Computed values

β-gallium oxide, F-Li pair (FO–LiGa), charge +1, spin 1, on the Ga site with 4 O at a mean 1.84 Å and the O site with 3 Ga at a mean 1.91 Å, about Cs symmetry, nucleus: Ga with 4 O at 1.83 to 1.86 Å, 3.31 Å from the atom with the most spin, mean of 2 alike | DFT-HSE06 | ⁶⁹Ga quadrupolar coupling constant CQ: 17.4 MHz | EFG asymmetry (Vxx − Vyy)/Vzz: 0.80 | integrated spin magnetization in the atom's Voronoi volume: -0.002 electrons | PAW-sphere s spin population of the atom: -0.001 electrons | integrated p spin density inside the atomic PAW sphere: -0.002 electrons | d contribution to the site's PAW-sphere spin magnetisation: 0.001 electrons